DFT results

Within r2SCAN+U, strontium nickel molybdate (space group I4/m) is found to have a free energy of adsorbed OH of 0.54 eV, an overpotential of oxygen evolution of 1.14 V and a free energy of the step from OH to O of 2.37 eV.
Within r2SCAN+U, thortveitite-type manganese pyrophosphate (space group C2/m) is found to have a free energy of adsorbed OH of 1.23 eV, an overpotential of oxygen evolution of 0.93 V, a free energy of the step from OH to O of 2.16 eV and a distance from 1.6 eV of the free energy of the step from OH to O of 0.56 eV.
Within r2SCAN+U, Ni2V2O7 (space group P21/c) is found to have a free energy of adsorbed OH of 2.19 eV, an overpotential of oxygen evolution of 1.02 V, a free energy of the step from OH to O of 2.25 eV and a distance from 1.6 eV of the free energy of the step from OH to O of 0.65 eV.
Within r2SCAN+U, CoNdB<sub>5</sub>O<sub>10</sub> (space group P2<sub>1</sub>/c) is found to have a free energy of adsorbed OH of 0.75 eV, an overpotential of oxygen evolution of 1.20 V, a free energy of the step from OH to O of 2.43 eV and a distance from 1.6 eV of the free energy of the step from OH to O of 0.83 eV.